When the (100) surface of yttrium titanium germanide YTiGe in P4/nmm (10.0 Å thick film) is calculated with DFT-PBEsol, the DOS near EF (about ±0.2 eV) is 1.292 states/eV per atom.

We ran DFT (LDA) on the (101̄1) surface of titanium cobalt germanide TiCo₆Ge₆ in P6/mmm (11.4 Å thick film) and found that its DOS near EF (about ±0.2 eV) is 0.763 states/eV per atom.

When the (10-10) surface of ZrN in P63/mmc (11.0 Å film) is calculated with WC (remark: doubtful), the DOS near EF (about ±0.2 eV) is 0.351 states/eV per atom.

When CoAg in P-6m2 is calculated with DFT-PBEsol, the DOS near EF (about ±0.2 eV) is 1.176 states/eV per atom, the average band velocity magnitude at EF is 2.961 10⁵ m/s, the spin polarization ratio near the Fermi energy is -74.89 % and the max. atomic spin moment ms is 1.874 Bohr magnetons.